DFT results

* InGaZnO4 in P2/m, Mg on Zn's site next to a vacancy of Zn, Ga and Zn ordered in rows, charge -2, atom: Ga with 5 O at 1.87 to 2.03 Å, 3.1 Å from the defect: HSE06 ΔSCF on r2SCAN geometries (remark: such values missed their lab check, which had only other elements) core-level Ga 2p binding-energy shift (relative to the perfect crystal) -0.97 eV